{"formula": "amorphous SiO2 with 4.1 OH/nm²", "case": "reaction O-H* + AlMe2(OiPr) → O-AlMe(OiPr)* + CH4 (AlMe2(OiPr) = isopropoxodimethylaluminium) at a full inhibitor layer of bis(dimethylamino)dimethylsilane (bound by SiMe2(NMe2)2 + H* → SiC4H12N* + C2H7N; 2.1 per nm²), A = 1.45 nm², P = 10 Pa", "xc": "transition-state theory on optB88-vdW//r2SCAN+rVV10", "remark": "not checked against measurements; one patch of a glass that a learned potential made; the slab has a lower form; with estimated vibrations", "log10 of net reaction events per site per second at 150 °C, disregarding competing reactions": -0.8}
{"formula": "clean W(110)", "case": "reaction C3H7Si* → C3H7* + Si* at a full inhibitor layer of trichloro(propyl)silane (bound by Si(nPr)Cl3 → SiC3H7* + 3 Cl*; 1.3 per nm²), A = 1.48 nm² per cell", "xc": "transition-state theory on rev-vdW-DF2//r2SCAN+rVV10", "remark": "r2SCAN+rVV10 missed its lab check on layers' densities and losses; the product can fall back, so it assumes a further step that takes 1 s; the products may lie far above their lowest places; with estimated vibrations", "log10 of net reaction events per site per second at 150 °C, disregarding competing reactions": -13.3, "log10 of net reaction events per site per second at 250 °C, disregarding competing reactions": -10.8, "log10 of net reaction events per site per second at 350 °C, disregarding competing reactions": -9.1, "log10 of net reaction events per site per second at 450 °C, disregarding competing reactions": -7.8}
{"formula": "amorphous HfO2 with 6.7 OH/nm²", "case": "H2O adsorbed on a full inhibitor layer of acetic acid (bound by AcOH + OH* → C2H3O2* + H2O; 6.7 per nm²), A = 1.19 nm² per cell", "xc": "transition-state theory on r2SCAN+rVV10", "remark": "this method missed its lab check on layers' densities and losses; one patch of a glass that a learned potential made", "Arrhenius Ea for molecular desorption at 250 °C [eV]": 0.52, "base-10 logarithm of the Arrhenius A factor for non-dissociative desorption in s⁻¹ at 250 °C": 15.9, "log10 of the molecular desorption rate constant in s⁻¹ at 150 °C": 9.7, "log10 of the molecular desorption rate constant in s⁻¹ at 250 °C": 10.9, "log10 of the molecular desorption rate constant in s⁻¹ at 350 °C": 11.7, "log10 of the molecular desorption rate constant in s⁻¹ at 450 °C": 12.2}
{"formula": "clean (100)-oriented TiN surface", "case": "H2 adsorbed on a full inhibitor layer of butyltrihydroxysilane (bound by Si(nBu)(OH)3 → SiC4H11O3* + ½ H2; 5.6 per nm²), A = 1.78 nm², P = 10 Pa", "xc": "transition-state theory on rev-vdW-DF2//r2SCAN+rVV10", "remark": "r2SCAN+rVV10 missed its lab check on layers' densities and losses", "base-10 logarithm of the equilibrium fractional coverage of the intact adsorbate at 250 °C, without reactions": -6.7}
{"formula": "clean Ru(0001)", "case": "bis(cyclopentadienyl)dimethylhafnium adsorbed on a full inhibitor layer of butanethiol (bound by BuSH → C4H9S* + ½ H2; 5.7 per nm²), A = 1.57 nm², P = 10 Pa", "xc": "transition-state theory on optB88-vdW//r2SCAN+rVV10", "remark": "not checked against measurements; with estimated vibrations", "base-10 logarithm of the equilibrium fractional coverage of the intact adsorbate at 250 °C, without reactions": -7.8}